Zr4CO (space group P2/m, monoclinic) by MACE-MPA-0 (machine-learned potential) -> VRH shear modulus G 65.54 GPa, Young's modulus E in the Hill approximation 170.3 GPa, Voigt-Reuss-Hill Poisson ratio ν_VRH 0.299, longitudinal sound speed in the polycrystalline material 5.885 km s⁻¹, polycrystalline transverse sound velocity 3.149 km s⁻¹, elastic-constant Debye temperature TD 411.7 K
Li2NbAsO6 (space group R-3, rhombohedral) by SevenNet-0 (machine-learned potential) -> VRH shear modulus G 101.8 GPa, Young's modulus E in the Hill approximation 249.6 GPa, elastic stiffness constant C11 280.3 GPa, elastic stiffness constant C12 65.46 GPa, elastic stiffness constant C13 97.70 GPa, elastic stiffness constant C33 284.5 GPa
Y2Ag4GaSi3 (space group Amm2, orthorhombic) by MACE-MPA-0 (machine-learned potential) -> VRH shear modulus G 43.35 GPa, Young's modulus E in the Hill approximation 111.7 GPa, highest Γ-point phonon frequency of the simulation cell 448.4 1/cm, enthalpy of mixing ΔH_mix from the I4/mmm end members YAg2Si2 and YAg2Ga2 -4.498 meV per atom, Voigt-Reuss-Hill Poisson ratio ν_VRH 0.288, longitudinal sound speed in the polycrystalline material 4.682 km s⁻¹
SrSc2Te4 (space group P2/m, monoclinic) by PBEsol -> VRH shear modulus G 21.10 GPa, Young's modulus E in the Hill approximation 52.82 GPa, highest Γ-point phonon frequency of the simulation cell 246.9 1/cm, Voigt-Reuss-Hill Poisson ratio ν_VRH 0.252, longitudinal sound speed in the polycrystalline material 3.551 km s⁻¹, polycrystalline transverse sound velocity 2.046 km s⁻¹
CaMgPH (space group R-3m, rhombohedral) by SevenNet-l3i5 (machine-learned potential) -> VRH shear modulus G 30.79 GPa, Young's modulus E in the Hill approximation 76.61 GPa, elastic stiffness constant C11 95.84 GPa, elastic stiffness constant C12 34.78 GPa, elastic stiffness constant C13 30.59 GPa, elastic stiffness constant C33 71.03 GPa
YSn2N3 (space group P-3m1) by PET-OMat-S (machine-learned potential) -> VRH shear modulus G 40.86 GPa, Young's modulus E in the Hill approximation 111.2 GPa, elastic stiffness constant C11 219.8 GPa, elastic stiffness constant C12 102.7 GPa, elastic stiffness constant C13 82.18 GPa, elastic stiffness constant C33 222.1 GPa
ZnCd2HgSe4 (space group Pmm2, orthorhombic) by PBEsol -> VRH shear modulus G 17.48 GPa, Young's modulus E in the Hill approximation 47.35 GPa, Voigt-Reuss-Hill Poisson ratio ν_VRH 0.355, longitudinal sound speed in the polycrystalline material 3.520 km s⁻¹, polycrystalline transverse sound velocity 1.670 km s⁻¹, elastic-constant Debye temperature TD 187.1 K
Y2AgSi (space group Amm2, orthorhombic) by MACE-MPA-0 (machine-learned potential) -> VRH shear modulus G 29.32 GPa, Young's modulus E in the Hill approximation 76.41 GPa, Voigt-Reuss-Hill Poisson ratio ν_VRH 0.303, longitudinal sound speed in the polycrystalline material 4.358 km s⁻¹, polycrystalline transverse sound velocity 2.318 km s⁻¹, elastic-constant Debye temperature TD 267.8 K
VCr3W2 (space group Amm2, orthorhombic) by SevenNet-0 (machine-learned potential) -> VRH shear modulus G 16.30 GPa, Young's modulus E in the Hill approximation 47.81 GPa, highest Γ-point phonon frequency of the simulation cell 227.6 1/cm, enthalpy of mixing ΔH_mix from the I4/mmm end members V2W and Cr2W -19.97 meV per atom, Voigt-Reuss-Hill Poisson ratio ν_VRH 0.466, longitudinal sound speed in the polycrystalline material 4.676 km s⁻¹
HfSeH2 (space group R3m, rhombohedral) by LDA -> VRH shear modulus G 81.72 GPa, Young's modulus E in the Hill approximation 201.2 GPa, elastic stiffness constant C11 258.5 GPa, elastic stiffness constant C12 73.75 GPa, elastic stiffness constant C13 43.58 GPa
NbPt (space group P4/mmm) by PET-OMAD-S (machine-learned potential) -> VRH shear modulus G 118.9 GPa, Young's modulus E in the Hill approximation 302.0 GPa, elastic stiffness constant C11 414.6 GPa, elastic stiffness constant C12 80.45 GPa, elastic stiffness constant C13 154.9 GPa, elastic stiffness constant C33 362.3 GPa
GaAl2AsSb2 (space group P3m1, trigonal) by PBEsol -> VRH shear modulus G 30.28 GPa, Young's modulus E in the Hill approximation 77.15 GPa, elastic stiffness constant C11 100.0 GPa, elastic stiffness constant C12 40.01 GPa, elastic stiffness constant C13 27.70 GPa, elastic stiffness constant C33 121.1 GPa
InScAl2Sb4 (space group I-4, tetragonal) by PET-OMat-S (machine-learned potential) -> VRH shear modulus G 14.39 GPa, Young's modulus E in the Hill approximation 38.83 GPa, elastic stiffness constant C11 56.59 GPa, elastic stiffness constant C12 37.86 GPa, elastic stiffness constant C13 35.55 GPa, elastic stiffness constant C33 56.10 GPa
La2Ag3Si (space group Pmm2) by SevenNet-l3i5 (machine-learned potential) -> VRH shear modulus G 19.89 GPa, Young's modulus E in the Hill approximation 54.04 GPa, Voigt-Reuss-Hill Poisson ratio ν_VRH 0.358, longitudinal sound speed in the polycrystalline material 3.558 km s⁻¹, polycrystalline transverse sound velocity 1.671 km s⁻¹, elastic-constant Debye temperature TD 192.9 K
Ag3AuIn8 (space group Pm-3m, cubic) by PET-OMAD-S (machine-learned potential) -> VRH shear modulus G 11.78 GPa, Young's modulus E in the Hill approximation 33.15 GPa, highest Γ-point phonon frequency of the simulation cell 150.5 1/cm, enthalpy of mixing ΔH_mix from the Fm-3m end members AuIn2 and AgIn2 1.238 meV per atom, Voigt-Reuss-Hill Poisson ratio ν_VRH 0.407, longitudinal sound speed in the polycrystalline material 2.972 km s⁻¹
MnPtS4 (space group P-1, triclinic) by r²SCAN+rVV10 -> VRH shear modulus G 26.00 GPa, Young's modulus E in the Hill approximation 64.33 GPa, highest Γ-point phonon frequency of the simulation cell 355.8 1/cm, maximum atom-resolved spin moment 3.091 μB, Voigt-Reuss-Hill Poisson ratio ν_VRH 0.237